Heusler Co2MnSi in Fm-3m by PBE+D2 -> calculated VBM–CBM gap 0.00 eV; vs expt.: band gap 0 eV (full-Heusler, metallic, no gap)
SrSnSe2 (strontium tin selenide) in P4/mmm by PBE0@PBE -> calculated VBM–CBM gap 1.00 eV
Ta2ReMoS8 (tantalum rhenium molybdenum sulfide) in Pmm2 by GGA-PBE -> calculated VBM–CBM gap 0.00 eV
CoMg3O4 (cobalt magnesium oxide) in Pm by r²SCAN -> calculated VBM–CBM gap 1.52 eV
ZrTiS3Se in P3m1, applied [1-100]–[0001] shear of +1.8% by HSE -> calculated VBM–CBM gap 0.67 eV
indium suboxide in Pn-3m by RPBE+D3 -> calculated VBM–CBM gap 0.00 eV
InAlSb2 in P-4m2, +1% uniaxial strain along [100], other dimensions held by GGA-PBE -> calculated VBM–CBM gap 0.24 eV
Sb2SSeTe, nanosheet, strained +3% along both in-plane axes by HSE06@PBE -> calculated VBM–CBM gap 1.07 eV